| Compound | Symmetry | Functional | ΔH_mix relative to TiCuAl2 (P4/mmm) and TiPtAl2 (P4/mmm) [meV atom⁻¹] |
|---|---|---|---|
| tetragonal Ti4Cu3PtAl8 | I4/mmm | DFT-PBEsol | -14.25 |